Calculated properties

aqueous [Y(HO2)2(H2O)5]⁺, distorted tricapped trigonal prismatic, singlet, ligand bound by 2 O and 2 OH, protonated at coordinated O ×2; ligand, in any protonation state: peroxide / ωB97M-V/SMD//B3LYP-D4 with no outer waters / lowest Wiberg bond order from Y to the ligand's O 0.39 / highest Wiberg bond order from Y to the ligand's O 0.47 / lowest Wiberg bond order from Y to the ligand's OH 0.25 / highest Wiberg bond order from Y to the ligand's OH 0.27 / smallest WBI between Y and a coordinated water molecule 0.21 / largest Y–water Wiberg bond order 0.30